Calculated properties

tetragonal BaCuAg2In (space group No. 107), +3% uniaxial strain along [001], other dimensions held by BEEF-vdW -> electronic DOS in a window of about ±0.2 eV centered on the Fermi energy 0.538 states/eV per atom